HSEsol predicts that Sn substituting for Ga (8-fold site) in La2Pt4PdGa3 (C222) (1 in 9) has a N(E) within ~0.4 eV of EF of 0.370 states/eV per atom. PET-MAD-S 1.6 (machine-learned potential) predicts that the (110) surface of cubic PdHg (P213) (11.0 Å film) has a specific surface energy of 0.8 J/m2.